First-principles data

crystal	space group	lab value	functional	heat of formation [eV per atom]
cubic manganous fluoride	Pa-3	MnF2 (P42/mnm): formation enthalpy -2.73 eV/atom (single crystal, 298 K)	r²SCAN+U	-2.94
SrIn2S4	R-3m	-	HSE06 hybrid DFT	-1.10